formula & space group & method & energy of formation [eV/atom] \\
\hline
MgCo$_3$Zn$_2$ & P4/mmm, No. 123 & r2SCAN & 0.00 \\
Mn2VS4 & P-1 & r2SCAN & -1.07 \\